Computed values

DFT (PBEsol) gives V2Ru3Ir3 [R-3m, no. 166] (+5.4% shear strain between [0001] and [11-20]) a density of states N(E) averaged over approximately EF ± 0.2 eV of 0.768 states/eV per atom, a strain energy of 20.25 meV atom⁻¹ and a shear stress component of 8.972 GPa.